DFT results

## WMo3P6Sb2 [Cm, No. 8]
HSE06 hybrid DFT results
calculated E_gap: 0.00 eV